clean W(110), reaction SiH3(NiPr2) → SiH3* + NiPr2* (SiH3(NiPr2) = (diisopropylamino)silane), lateral cell area: 1.13 nm² by r²SCAN+rVV10 -> Si-N distance at the transition state (a bond that the reaction breaks) 2.54 Å, lower bound on the transition state's imaginary frequency 134 cm-1